Simulation summary

The (010) face of Mg5Sn2 [Ibam] (slab thickness = 14.1 Å) was studied in GGA-PBEsol (remark: doubtful), where its DOS near EF (about ±0.2 eV) equals 0.441 states/eV per atom. Within HSE, indium(I) selenide [C2/m] is found to have a DOS near EF (about ±0.2 eV) of 0.130 states/eV per atom. CrIr2Rh [I4/mmm] was studied in GGA-PBEsol, where its DOS near EF (about ±0.2 eV) equals 1.018 states/eV per atom, its average Fermi velocity equals 4.308 10⁵ m/s, its spin polarisation of the electronic states near the Fermi level equals 15.94 %, its Hill shear modulus equals 203.6 GPa, its aggregate Young's modulus Y (VRH) equals 504.6 GPa and its elastic modulus C11 equals 526.8 GPa. Within HSE, the (010) face of Y6SiTe3S2 [C2/m] (slab thickness = 12.2 Å) is found to have a DOS near EF (about ±0.2 eV) of 0.425 states/eV per atom. A (110) film of Ru2Rh2NiAl5 (about 8 Å thick, with Cu for the outermost Ru) was studied in DFT-LDA, where its DOS near EF (about ±0.2 eV) equals 0.415 states/eV per atom. Within MS0, the (10-11) face of dizirconium carbide [R-3m] (slab thickness = 11.3 Å) is found to have a DOS near EF (about ±0.2 eV) of 0.592 states/eV per atom. Within r2SCAN+SOC, the (10-10) face of ZrPo [P63/mmc] (slab thickness = 13.0 Å) is found to have a DOS near EF (about ±0.2 eV) of 0.332 states/eV per atom. Within GGA-PBEsol, the (11-20) face of CoPd2Ni4 [R3m] (slab thickness = 3.9 Å) is found to have a DOS near EF (about ±0.2 eV) of 1.644 states/eV per atom, a spin polarisation of the electronic states near the Fermi level of -74.82 % and a maximum local spin moment of 2.029 μB. A sheet of NbTe3 [Cmcm] (1 layer) was studied in DFT-LDA, where its DOS near EF (about ±0.2 eV) equals 0.512 states/eV per atom. The (110) surface of CrNiN2 [I-42d] (6.1 Å film) was studied in DFT-LDA, where its DOS near EF (about ±0.2 eV) equals 0.628 states/eV per atom and its maximum local spin moment equals 0.008 μB. Within GGA-PBEsol, the (010) face of HfRhAs [Pnma] (slab thickness = 7.8 Å) is found to have a DOS near EF (about ±0.2 eV) of 0.554 states/eV per atom. Within optPBE-vdW, TaVN [P3m1] is found to have a DOS near EF (about ±0.2 eV) of 0.504 states/eV per atom and an average Fermi velocity of 4.534 10⁵ m/s. A (100)-cut slab of W3Al8 (~13 Å thick ({320} of the parent tetragonal lattice)) was studied in GGA-PBEsol, where its DOS near EF (about ±0.2 eV) equals 0.486 states/eV per atom. Within HSE, the (11-20) face of Hf2NbMoC4 [R3m] (slab thickness = 8.0 Å) is found to have a DOS near EF (about ±0.2 eV) of 0.240 states/eV per atom. A (11-20)-cut slab of BaSrCu2Si2 (roughly 8 Å in thickness, outermost Ba sites occupied by La) was studied in AM05, where its DOS near EF (about ±0.2 eV) equals 0.757 states/eV per atom. Within rMS-RPBEl, the (100) face of LaCu2GaSn [P4/nmm] (slab thickness = 10.9 Å) is found to have a DOS near EF (about ±0.2 eV) of 0.608 states/eV per atom. HfCoAl2 [Cmcm] was studied in DFT-LDA, where its DOS near EF (about ±0.2 eV) equals 0.511 states/eV per atom. Within GGA-PBEsol, the (101) face of MgSc3Au2 [P4/mmm] (slab thickness = 13.0 Å) is found to have a DOS near EF (about ±0.2 eV) of 1.077 states/eV per atom. The (110) surface of TiTaWAl [P4mm] (11.5 Å film) was studied in r2SCAN+SOC, where its DOS near EF (about ±0.2 eV) equals 0.685 states/eV per atom. Within HISS, the (110) face of Ca4Au5In [P4/mmm] (slab thickness = 5.0 Å) (remark: doubtful) is found to have a DOS near EF (about ±0.2 eV) of 0.423 states/eV per atom. Within HSE, the (311) face of Cu3Au-type VPt3 (slab thickness = 7.0 Å) is found to have a DOS near EF (about ±0.2 eV) of 0.424 states/eV per atom, a spin polarisation of the electronic states near the Fermi level of 30.39 % and a maximum local spin moment of 1.895 μB. C40 vanadium disilicide was studied in r²SCAN, where its DOS near EF (about ±0.2 eV) equals 0.545 states/eV per atom. NbAuAl [P-6m2] was studied in MS-B86bl, where its DOS near EF (about ±0.2 eV) equals 0.612 states/eV per atom and its average Fermi velocity equals 2.825 10⁵ m/s. A (101)-cut slab of TaAu (~8 Å slab cut parallel to {221} of the cubic parent structure, with Hg occupying the outermost Au sites) was studied in HSE, where its DOS near EF (about ±0.2 eV) equals 0.481 states/eV per atom.